[DFT-PBEsol] bcc indium, (1 1 1) facet, 7.7 Å thick film: work function = 3.91 eV; vs experiment: In (tetragonal, I4/mmm): work function 4.12 eV
[DFT (LDA)] CrB4 (Immm), (110) surface, 4.9 Å film: work function = 5.44 eV
[DFT-PBEsol] ordered Hf₀.₂₅Ti₀.₇₅ (Imm2), (1 0 0) facet, 6.0 Å thick film: work function = 3.25 eV
[DFT-PBEsol] monoclinic cobalt monogermanide, (1 1 0) facet, 10.6 Å thick film: work function = 4.79 eV
[DFT-PBE] VTaC₂ (R3̄m), (112̄0) facet, 9.2 Å thick film: work function = 4.13 eV
[DFT-r2SCAN] ReSTe (F4̄3m), (0 0 1) facet, 5.0 Å thick film: work function = 4.86 eV
[PBE+D3(BJ)] PtSTe (P3m1), 2D sheet, N = 2 layers (remark: doubtful): work function = 4.06 eV
[DFT-PBEsol] γ-TiCu, (0 0 1) facet, 5.9 Å thick film: work function = 4.18 eV